First-principles data

Mn diffusion along the Σ13 (431)[-111] symmetric tilt grain boundary in fcc Cu was studied in DFT-r2SCAN (remark: this method missed its lab check), where its segregation energy from its most stable site in bulk Cu (negative if bound) equals -0.43 eV.